{"formula": "ScNbSe4", "sg": "P2/m, no. 10", "xc": "PET-OMat-S (machine-learned potential)", "remark": "doubtful: it includes the strain energy of another functional's geometry", "formation energy per atom [eV per atom]": -1.1}